| compound | symmetry | case | functional | remark | result |
|---|---|---|---|---|---|
| trigonal In$_{2}$Mg$_{7}$ | P-31m | neutral Mg antisite on the In site, 27-atom cell | WC | - | density of states within about 0.4 eV of the Fermi level 0.391 states/eV per atom |
| BaSrCu3O5 | Amm2 | - | r2SCAN-L | - | density of states within about 0.4 eV of the Fermi level 0.277 states/eV per atom |
| cubic AuYCaGe | F-43m | Ga at the Ge position, 1 in 8 | HSE06 hybrid DFT | - | density of states within about 0.4 eV of the Fermi level 0.243 states/eV per atom |
| tetragonal Ag$_{2}$Mo$_{5}$ | I4/mmm | - | r2SCAN meta-GGA | - | density of states within about 0.4 eV of the Fermi level 0.788 states/eV per atom |
| cubic SnTi$_{3}$ | Pm-3n | In at the Sn position, 1 in 8 | r2SCAN+SOC | - | density of states within about 0.4 eV of the Fermi level 1.419 states/eV per atom |
| orthorhombic Ni$_{5}$Co$_{5}$Y$_{2}$ | Pmmm | Pd at the Co position (next to 3 Co and 5 Ni), 1 in 10 | HSE03 | doubtful: the cells may be in different spin or electronic states, so their differences needn't come from the stated change | density of states within about 0.4 eV of the Fermi level 0.381 states/eV per atom; spin polarisation near the Fermi level -28.45 %; net spin moment of the cell 20.93 μB; largest spin moment on one atom 2.164 μB |
| monoclinic SnInAg$_{5}$ | C2/c | Hg at the In position, 1 in 4 | r2SCAN meta-GGA | - | density of states within about 0.4 eV of the Fermi level 0.252 states/eV per atom |
| Cr3Si-type Nb$_{3}$Si | - | Au at the Si position, 1 in 8 | HSE06 hybrid DFT | - | density of states within about 0.4 eV of the Fermi level 0.793 states/eV per atom |
| hexagonal ordered Mg$_{0.625}$Zn$_{0.375}$ | P6$_{3}$/mcm | - | DFT-LDA | - | density of states within about 0.4 eV of the Fermi level 0.334 states/eV per atom |
| hexagonal TiTe$_{2}$ | P6$_{3}$mc | neutral vacant Te site (site 2 of 2), 24-atom cell | HSE06+D3(BJ) | - | density of states within about 0.4 eV of the Fermi level 0.290 states/eV per atom |
| β-SnLi | I4$_{1}$/amd | neutral vacant Sn site (site 2 of 2), 24-atom cell | r2SCAN+D3(BJ)+SOC | - | density of states within about 0.4 eV of the Fermi level 0.254 states/eV per atom |
| cubic Al$_{4}$HfSc | F-43m | - | DFT-LDA | - | density of states within about 0.4 eV of the Fermi level 0.423 states/eV per atom |
| monoclinic Sn$_{3}$Pd$_{3}$Cu$_{5}$ | Cm | - | DFT (PBEsol) | - | density of states within about 0.4 eV of the Fermi level 0.307 states/eV per atom |
| rhombohedral Co$_{3}$FeMg$_{2}$ | R-3m | - | DFT-LDA | - | density of states within about 0.4 eV of the Fermi level 1.212 states/eV per atom; spin polarisation near the Fermi level -36.77 %; largest spin moment on one atom 1.940 μB |
| monoclinic ordered LaAs$_{0.5}$Sb$_{0.5}$ | C2/m | - | DFT (PBEsol) | - | density of states within about 0.4 eV of the Fermi level 0.198 states/eV per atom |
| A15 IrNb$_{3}$ | - | Sb at the Ir position, 12.5% Sb | r2SCAN meta-GGA | - | density of states within about 0.4 eV of the Fermi level 0.735 states/eV per atom |